Calculated properties

At the HSE06+D3 level, IBr₃ in P-1, #2 (at 4 GPa) shows a theoretical E_g (direct) of 1.827 eV and a hole conductivity effective mass (directional harmonic mean) of 1.614 m_e.
According to HSE06, KSeO₄ in P-1, #2 ([100] axis strained uniaxially by +0.75%) has a theoretical E_g (direct) of 5.703 eV, an E(ε) − E(0) of -0.001 meV per atom and a uniaxial stress (tension positive) of 0.110 GPa.
At the PBE0 level, BeCN₂ in I-42d, #122 (+0.75% equibiaxial strain in (001)) shows a theoretical E_g (direct) of 6.714 eV.
According to WC, BaLuCuS₂Te in Cmcm, #63 has a theoretical E_g (direct) of 0.545 eV.
According to HSE06, CaIn₂SiO₆ in Cc, #9 (at 2 GPa) has a theoretical E_g (direct) of 3.853 eV.
At the r2SCAN0 level, SrTaF₇ in P2₁/m, #11 shows a theoretical E_g (direct) of 8.991 eV.
At the HSE06 level, ScInN₂ in R-3m, #166 shows a theoretical E_g (direct) of 3.642 eV.
At the HSE06 level, Ge4STe3 in R3m (-0.5% biaxial strain in the (0001) plane) shows a theoretical E_g (direct) of 0.429 eV.
At the LDA level, Pb₃CdSeTe₃ in Cm, #8 shows a theoretical E_g (direct) of 0.697 eV.
At the BLYP+D3 level, C12H8O4S4 in C2221 (-1.2% biaxial strain in the (001) plane) shows a theoretical E_g (direct) of 1.529 eV.
According to GW (G0W0@r2SCAN), Ba₃SSe₂ in P-3m1, #164 (+2% equibiaxial strain in (11-20)) has a theoretical E_g (direct) of 3.636 eV.
At the mBEEF level, C₅H₉NO₃S in P1, #1 (at 3 GPa) shows a theoretical E_g (direct) of 4.603 eV.
According to revTPSS, AlB₂N₃ in C2/m, #12 (at 0.5 GPa) has a theoretical E_g (direct) of 3.018 eV.
At the HSE06 level, Al₅BNP₃As₂ in Pm, #6 (+1% equibiaxial strain in (100)) shows a theoretical E_g (direct) of 0.701 eV, an E(ε) − E(0) of 2.175 meV per atom and an average in-plane stress (tensile positive) of 1.984 GPa.
According to PBEsol, Mg₂GePbP₄ in I-4, #82 has a theoretical E_g (direct) of 1.006 eV.
At the HSE06 level, MgCdBe₂Se₄ in P3m1, #156 shows a theoretical E_g (direct) of 2.574 eV, a Voigt–Reuss–Hill shear modulus of 22.85 GPa, a modulus of elasticity (Hill average) of 60.88 GPa, a single-crystal elastic constant C11 of 88.91 GPa, a single-crystal elastic constant C12 of 40.01 GPa and a single-crystal elastic constant C13 of 38.37 GPa.
According to GW (G0W0@PBEsol), Cs₂LiNF₆ in Fm-3m, #225 (at 3 GPa) has a theoretical E_g (direct) of 5.304 eV.
At the N12 level, SnGe₅S₃Te₃ in Cm, #8 (remark: doubtful: the gap is so narrow that the bands may be crossed or inverted) shows a theoretical E_g (direct) of 0.355 eV.
At the r2SCAN level, BaBiAlS₄ in C2/m, #12 shows a theoretical E_g (direct) of 1.837 eV.
At the HSE06 level, In3GaAl3As7 in R3m shows a theoretical E_g (direct) of 1.099 eV.
At the HSE06 level, Na₄Co₃IrTe₈ in R-3m, #166 (remark: doubtful) shows a theoretical E_g (direct) of 0.340 eV.
According to HSE06, triclinic Mg₂V₂O₇ (+1.5% equibiaxial strain in (001)) has a theoretical E_g (direct) of 4.509 eV, an E(ε) − E(0) of 2.630 meV per atom and an average in-plane stress (tensile positive) of 2.083 GPa.
According to r2SCANh, La₃NOS₂ in C2/m, #12 has a theoretical E_g (direct) of 2.912 eV.
At the r2SCAN level, hedenbergite (CaFeSi₂O₆) (ISPIN = 1) shows a theoretical E_g (direct) of 1.989 eV.
According to N12-SX, 1T-SnSe₂ in P-3m1, #164 (+1.5% equibiaxial strain in (10-10)) has a theoretical E_g (direct) of 1.903 eV and a hole conductivity effective mass (directional harmonic mean) of 0.438 m_e. Experiment gives unstrained SnSe2 (CdI2 type, P-3m1) a smallest direct gap of 1.97 eV (single crystal, 77 K, allowed direct transitions, optical absorption edge).
According to PBE0-1/3, Na₃Mn₂BiO₆ in C2/m, #12 (at 10 GPa) has a theoretical E_g (direct) of 3.847 eV and a max. atomic spin moment m_s of 3.752 Bohr magnetons.
At the WC level, K2Ge2F4ICl in Pm shows a theoretical E_g (direct) of 3.323 eV.
At the HSE06 level, MgSn3PbSe5 in Cm (-0.5% uniaxial strain along [001]) shows a theoretical E_g (direct) of 0.761 eV.
At the HISS+SOC level, C6H14N2Te10 in P-1 (-0.8% uniaxial strain along [100]) shows a theoretical E_g (direct) of 1.689 eV.
At the evGW@r2SCAN level, SrAuO2 in C2/m (-1.5% uniaxial strain along [010], other dimensions held) shows a theoretical E_g (direct) of 3.913 eV.
At the HSE06 level, ScSbGa₂O₆ in R3, #146 shows a theoretical E_g (direct) of 4.013 eV.
According to r2SCANh, In3Ga2As5 in C2 has a theoretical E_g (direct) of 0.824 eV.